DFT results

crystal; case; theory; remark; result
non-crystalline SiO₂ with 4.1 surface OH groups per square nanometer; "reaction [C8H17O3P]H* + HfCp(NMe2)3 → [C8H17O3P]Hf(C5H5)(NMe2)2* + HNMe2 (HfCp(NMe2)3 = (cyclopentadienyl)tris(dimethylamido)hafnium) at a full inhibitor layer of octylphosphonic acid (bound by OctPO3H2 + OH* → PC8H18O3* + H2O; 4.1 per nm²), less one molecule per cell,, surface cell area 1.45 nm²"; optB88-vdW//r2SCAN+rVV10; "not checked against measurements; one patch of a glass that a learned potential made; the reference layer relaxed to a lower form; the slab has a lower form"; ΔE, separated reactants → separated products -0.84 eV
bare Ru(101̄0) slab; "reaction MoO2Cl2 → MoO2Cl* + Cl* at a full inhibitor layer of (dimethylamino)trimethylsilane (bound by SiMe3(NMe2) → SiC5H14N* + ½ H2; 2.2 per nm²), surface cell area 0.92 nm²"; rev-vdW-DF2//r2SCAN+rVV10; "not checked against measurements; its electronic state is in doubt; r2SCAN+rVV10's magnetism here may be an artefact"; "transition-state energy relative to the separated reactants -3.18 eV; reaction barrier from the adsorbed state 0.22 eV; final-state energy with products adsorbed, relative to reactants at infinite separation -3.47 eV"
bare W(110) slab; tricarbonyl(1,3-cyclohexadiene)ruthenium adsorbed, surface cell area 1.13 nm²; r2SCAN+rVV10; -; minimum Ru(molecule)–W(surface) distance 2.72 Å
a-HfO₂ with 6.7 F/nm²; "reaction [C4H9S]* + MoO2Cl2 → Cl* + [C4H9S]MoO2Cl at a full inhibitor layer of butanethiol (bound by BuSH + F* → C4H9S* + HF; 4.2 per nm²), surface cell area 1.19 nm²"; HSE06-D3(BJ)//r2SCAN+rVV10; "not checked against measurements; an unconfirmed saddle; one patch of a glass that a learned potential made; the slab has a lower form"; "transition-state energy relative to the separated reactants -0.94 eV; reaction barrier from the adsorbed state 0.26 eV"
bare Cu(111); "reaction HfCl4 → HfCl3* + Cl* at a full inhibitor layer of p-toluidine (bound by toluidine → C7H8N* + ½ H2; 4.0 per nm²), 1.48 nm² cell, gas at 10 Pa"; transition-state theory on r2SCAN+rVV10; "not checked against measurements; from a constrained structure, not a true saddle; the inhibitors move aside, over an unknown barrier; the product can fall back, so it assumes a further step that takes 1 s; the top may be a constrained point on the way into the layer; with estimated vibrations"; "log10 of the site-normalized net reaction rate in s⁻¹ at 150 °C, with competing channels neglected -11.4; log10 of the site-normalized net reaction rate in s⁻¹ at 250 °C, with competing channels neglected -11.5; log10 of the site-normalized net reaction rate in s⁻¹ at 350 °C, with competing channels neglected -11.6"
bare TiN(100); "reaction RuO4 → RuO3* + O* at a full inhibitor layer of benzaldehyde (bound by benzaldehyde → benzaldehyde*; 2.2 per nm²), less one molecule per cell,, 1.78 nm² cell"; r2SCAN+rVV10; "not checked against measurements; its electronic state is in doubt; other bonds change too"; final-state energy with products adsorbed, relative to reactants at infinite separation -8.66 eV
bare Mo(110) slab; "MoCl5 adsorbed on a full inhibitor layer of iodoethane (bound by EtI → C2H5* + I*; 2.6 per nm²), at a gas pressure of 10 Pa, in a 1.54 nm² simulation cell"; transition-state theory on r2SCAN+rVV10; "not checked against measurements; the inhibitors move aside, over an unknown barrier; with estimated vibrations"; log10 of the fractional coverage of physisorbed or chemisorbed intact molecules in equilibrium with the gas at 400 °C, not counting reactions 0.0